{"formula": "As1 Ba1 Mg1 P1 Sr1", "sg": "Cmc21", "xc": "r2SCAN + spin-orbit coupling", "valence spin splitting [meV]": 5, "valence spin splitting coefficient α [eV Å]": 0.27, "conduction spin splitting [meV]": 0.00}